Simulation summary

AlAu2Mg (P6_3/mmc), gold-197 Mössbauer spectra
functional: r2SCAN meta-GGA
Mössbauer quadrupole splitting of gold: -0.78 mm/s
Vzz(Au): -7.39 ×10²¹ V/m²
asymmetry parameter η of the Au EFG tensor: 0.00

GaFeCrV (F-43m)
functional: r2SCAN meta-GGA
nearest-neighbour bond length d(Cr–Ga): 2.57 Å
nearest-neighbour bond length d(V–Cr): 2.57 Å
nearest-neighbour bond length d(V–Fe): 2.57 Å

Pt4Pd4Mg (I4/mmm)
functional: r2SCAN meta-GGA
Vzz(Pt): -2.24 ×10²¹ V/m²
asymmetry parameter η of the Pt EFG tensor: 0.34

USm2Sr3N6 (C2/m)
functional: r2SCAN meta-GGA
remark: 4f levels left out
ΔHf (incl. SOC): -1.476 eV per atom

La2SiO7C (P-1), CB electrons
functional: HSE06+SOC
S (900 K, doping 1e+18 cm⁻³): -748 μV/K
S (900 K, doping 1e+19 cm⁻³): -550 μV/K
S (900 K, doping 1e+20 cm⁻³): -351 μV/K
S (900 K, doping 1e+21 cm⁻³): -150 μV/K

IrCo6Fe5 (Cmmm)
functional: r2SCAN meta-GGA
Vzz(Ir): 2.70 ×10²¹ V/m²
asymmetry parameter η of the Ir EFG tensor: 0.16
Ir NQCC (absolute value): 53.3 MHz
position of the highest-frequency peak in the iridium NQR spectrum: 26.7 MHz

CaIrP (P213)
functional: r2SCAN meta-GGA
Vzz(Ir): 29.5 ×10²¹ V/m²
asymmetry parameter η of the Ir EFG tensor: 0.00

PuCm6O12 (R-3)
functional: r2SCAN meta-GGA
ΔHf (incl. SOC): -3.439 eV per atom
density of states at the Fermi energy including spin-orbit interaction: 0.42 per eV per atom

rhombohedral AlLaO3, Ca-N pair (Ca_La–N_O)
functional: HSE06 hybrid DFT
remark: Ca_La–N_O(+6) may not be converged
association energy (energy cost of separating the pair) for Fermi level at the valence band maximum: 2.18 eV

Mo3Y2O12 (Pba2), at 300 K
functional: r2SCAN meta-GGA
lattice thermal conductivity κL of an individual 100 nm crystallite along the a axis: 1.0 W m-1 K-1
b-axis κph within one 100 nm crystallite: 1.1 W m-1 K-1
intragranular κ_lat along the c axis (grain size 100 nm): 0.96 W m-1 K-1

film of NbP (001) on InSb (100)
functional: r2SCAN+rVV10
dipole potential step across the interface: 0.57 eV

PtMg2Sc (Cmcm)
functional: r2SCAN meta-GGA
number of interstitial electrons per formula unit: 0.15

ZrAuZn4 (P6/mmm)
functional: r2SCAN meta-GGA
Vzz(Au): -21.2 ×10²¹ V/m²
asymmetry parameter η of the Au EFG tensor: 0.00

MoV2SiO6 (P1)
functional: r2SCAN+U
square root of the a-axis mean-square displacement of V at 298 K: 0.059 Å
rms displacement of V along the b axis at 298 K: 0.058 Å
r.m.s. amplitude of thermal vibration of V along the c-axis at T = 298 K: 0.059 Å
square root of the a-axis mean-square displacement of Mo at 298 K: 0.054 Å
rms displacement of Mo along the b axis at 298 K: 0.053 Å
r.m.s. amplitude of thermal vibration of Mo along the c-axis at T = 298 K: 0.051 Å

MgIrPtB (Amm2)
functional: r2SCAN meta-GGA
B NQCC (absolute value): 0.161 MHz
position of the highest-frequency peak in the boron NQR spectrum: 0.081 MHz

Os2NpSi2 (I4/mmm), osmium-189 Mössbauer spectra
functional: r2SCAN meta-GGA
isomer shift δ at the Os site referred to the iridium-189 source: 0.06 mm/s
quadrupolar coupling constant at the Os nucleus: 9.76 mm/s
Vzz(Os): 13.7 ×10²¹ V/m²
asymmetry parameter η of the Os EFG tensor: 0.09

NiPd6Ag (P4/mmm)
functional: r2SCAN meta-GGA
spin polarization at the Fermi level: -37 %

AuYSi (Immm), gold-197 Mössbauer spectra
functional: r2SCAN meta-GGA
Mössbauer quadrupole splitting of gold: 4.46 mm/s
Vzz(Au): 42.1 ×10²¹ V/m²
asymmetry parameter η of the Au EFG tensor: 0.00

film of TaO2 (100) on LiPd (0001)
functional: r2SCAN+rVV10
remark: the work of separation and contact potential missed their lab checks
V_CPD: 0.56 eV

BaTi5O11 (P21/c), La on Ba's site, in the growth that favours it most
functional: r2SCAN with HSE06 band edges
remark: further charges may be stable
defect formation energy of the +1 charge state for EF at the valence band edge: -3.35 eV

Ga3MnNb2 (R-3m)
functional: r2SCAN+SOC
magnetocrystalline anisotropy energy per unit volume: 0.26 MJ/m³
E_MAE: 0.15 meV per magnetic atom

CrMnLiF6 (P-31c)
functional: r2SCAN+SOC
magnetocrystalline anisotropy energy per unit volume: -0.059 MJ/m³
E_MAE: -0.019 meV per magnetic atom

Rb3AuBr6 (Immm), 197Au Mössbauer spectrum
functional: r2SCAN+rVV10
Mössbauer quadrupole splitting of gold: 1.32 mm/s
Vzz(Au): 12.5 ×10²¹ V/m²
asymmetry parameter η of the Au EFG tensor: 0.02

IrMgBa3O6 (R-3c)
functional: r2SCAN shifted to the HSE06 gap
optical constant n at 589 nm: 1.32

BiGaO3 (001) on top of Bi4Ge3O12 (100)
functional: r2SCAN+rVV10 with HSE06 band edges
conduction band lineup (BiGaO3 measured from Bi4Ge3O12): -1.13 eV

OsTl2Cl6 (C2/m)
functional: r2SCAN+rVV10
hole effective mass along [010]: 2.1 m0
hole effective mass along a: 48 m0

ZnS (P3m1), electrons
functional: r2SCAN+SOC
S (300 K, doping 1e+18 cm⁻³): -284 μV/K

Ga4Mg2Ba3 (C2/m)
functional: r2SCAN meta-GGA
distance to the convex hull: 74 meV per atom
crystal binding energy relative to isolated atoms: 2.69 eV per atom
electronic DOS g(EF): 0.48 per eV per atom
bare Sommerfeld coefficient: 10.17 mJ/(mol K²)
crystallographic density Dx: 4.53 g/cc

Y2Pt2Ga (Immm)
functional: r2SCAN meta-GGA
Vzz(Pt): 34.3 ×10²¹ V/m²
asymmetry parameter η of the Pt EFG tensor: 0.39

Au2MgF8 (I-4), gold-197 Mössbauer spectra
functional: r2SCAN meta-GGA
Mössbauer quadrupole splitting of gold: -1.77 mm/s
Vzz(Au): -16.6 ×10²¹ V/m²
asymmetry parameter η of the Au EFG tensor: 0.11

rock-salt ScN (Fm-3m), S on N's site, in the growth that favours it most
functional: r2SCAN with HSE06 band edges
remark: further charges may be stable
formation energy with the Fermi level at midgap: 0.52 eV

alpha-V2Mg2O7, O vacancy, site 4e at 0.25 0.14 0.68
functional: HSE06 hybrid DFT
remark: further charges may be stable
ε(+/0) − Ev: 3.05 eV
Ec − ε(+/0): 1.73 eV